Calculated properties

Task: estimate the PBEsol result for InRh<sub>2</sub>Mg in Cmcm.
Answer: formation energy -0.52 eV/atom

Q: What does HISS give for the (10-10) face of Co<sub>3</sub>Ti<sub>2</sub>Ge in P6<sub>3</sub>/mmc (4.2 Å thick film)?
A: The work function is 4.28 eV.

Q: What does MS0 give for the (100) face of AuNbHf in P4/nmm (6.8 Å thick film)?
A: The density of states within about 0.2 eV of the Fermi level is 0.974 states/eV per atom.

Q: What does r2SCAN+rVV10 give for Li on the Si site (LiSi) (next to 4 Hf and 4 Si) in HfSi<sub>2</sub> (hafnium disilicide) in C2/c (sublattice concentration 1/20)?
A: The density of states within about 0.4 eV of the Fermi level is 0.209 states/eV per atom.

Q: What does r2SCAN give for Ni<sub>4</sub>La<sub>2</sub>AsPN<sub>2</sub> in Amm2?
A: The volume is 14.1 Å³/atom.

Q: What does r2SCAN give for a neutral missing Se atom (VSe) (next to 2 Sn and 1 Ti) in a sheet of SnTiS<sub>3</sub>Se (36-atom host supercell, chemical potentials taken from the elemental phases)?
A: The formation energy is 1.22 eV.

Task: estimate the PBEsol result for SrBaSi in F-43m (remark: without LO-TO splitting).
Answer: highest zone-center phonon 167 cm-1

Q: What does PBEsol give for V<sub>6</sub>PdPtSi<sub>3</sub>Ge in Pm?
A: The volume is 13.3 Å³/atom.

Q: What does HSEsol give for Mg<sub>3</sub>SeTe<sub>2</sub> in Cc?
A: The theoretical band gap is 3.02 eV.

Q: What does vdW-DF-cx+U give for Ni on the Sc site (NiSc) (site 1 of 2) in ScY<sub>3</sub>O<sub>6</sub> in R-3 (sublattice concentration 1/4)?
A: The net spin moment of the cell is 3.001 μB and the largest spin moment on one atom is 2.099 μB.

Task: estimate the PBEsol result for Zr<sub>4</sub>BTe<sub>4</sub> in C2/m.
Answer: formation energy -0.95 eV/atom

Task: estimate the PBEsol result for the (001) surface of Ti2TaGe6 in C222 (6.7 Å film).
Answer: work function 4.21 eV

Task: estimate the r2SCAN result for P on the C site (PC) in AuIrSr<sub>2</sub>C in P4/mmm (sublattice concentration 1/6).
Answer: substitution energy -1.01 eV

Q: What does PBEsol give for Ga2Al5N7 in C2/m?
A: The electron effective mass is 0.40 m_e.

Q: What does rMS-RPBEl give for Li on the Sn site (LiSn) in hexagonal SnTi<sub>3</sub> (sublattice concentration 1/6) (remark: doubtful: it includes the strain energy of another functional's geometry)?
A: The substitution energy is 2.58 eV.

Q: What does r2SCAN give for a neutral Zn antisite on the La site (ZnLa) in ZnLaPS in R-3m (32-atom host supercell, chemical potentials taken from the elemental phases)?
A: The formation energy is 4.75 eV.

Q: What does r2SCAN+SOC give for SnZrTe<sub>4</sub> in Imma (remark: doubtful: it includes the strain energy of another functional's geometry)?
A: The formation energy is -0.57 eV/atom.

Task: estimate the SevenNet-l3i5+D3(BJ) (machine-learned potential) result for Ba on the Sr site (BaSr) in BiScSr<sub>2</sub>O<sub>6</sub> in P2<sub>1</sub>/c (sublattice concentration 1/8).
Answer: substitution energy 0.32 eV

Q: What does PBEsol give for the (110) face of Ni<sub>4</sub>Ir in I4/m (11.9 Å thick film)?
A: The surface energy is 2.71 J/m2.

Task: estimate the HSE06 result for a neutral Li interstitial in GeSi11 in P31m (36-atom cell, Si-rich) (remark: doubtful: it includes the strain energy of another functional's geometry).
Answer: formation energy 0.48 eV

Q: What does PBEsol+SOC give for the (0001) face of rhombohedral dysprosium oxyfluoride (12.6 Å thick film)?
A: The magnetic moment is 1.64 μB/atom.

Q: What does LDA give for Bi<sub>2</sub>UY in P4/mmm?
A: The density of states within about 0.4 eV of the Fermi level is 2.018 states/eV per atom, the spin polarisation near the Fermi level is 82.74 % and the largest spin moment on one atom is 2.272 μB.

Q: What does r2SCAN give for the (10-10) surface of SnGe in P63mc (11.2 Å film, hydrogen-capped)?
A: The electron affinity is 3.82 eV.

Q: What does r2SCAN give for a neutral missing Tl atom (VTl) in Tl<sub>3</sub>Lu<sub>5</sub> in P6<sub>3</sub>/mcm (32-atom host supercell, Tl-rich regime)?
A: The formation energy is 2.26 eV.